First-principles data

Formula & Symmetry & Functional & Calculated onset above band gap [eV] & Onset of direct absorption at 10 per μm [eV] & Direct absorption at 589 nm [per μm] & Efficiency of an ideal solar cell 0.5 μm thick by direct absorption [%] \\
\hline
LaK$_3$O$_3$ & Imma & r2SCAN shifted to the HSE06 gap & 0.61 & 4.15 & 0.00 & 5.5 \\